1. C2CuY [Amm2, orthorhombic]: DFT (LDA) electronic density of states near the Fermi level (within about 0.2 eV) 0.214 states/eV per atom, Fermi velocity averaged over the Fermi surface 5.477 10⁵ m/s
2. 3R-Se2Ta, +4.5% shear strain between [1-100] and [11-20]: r²SCAN+D3(BJ) electronic density of states near the Fermi level (within about 0.2 eV) 0.751 states/eV per atom, Fermi velocity averaged over the Fermi surface 2.769 10⁵ m/s, ΔE vs. the undeformed cell 8.205 meV atom⁻¹, shear stress τ 2.604 GPa